First-principles data

Sm₂O₂Te (I4/mmm) by r2SCAN meta-GGA => average DOS within approximately ±0.2 eV of the Fermi level 1.265 states/eV per atom, spin polarization ratio near the Fermi energy 88.03 %, highest spin moment of any atom 4.966 μ_B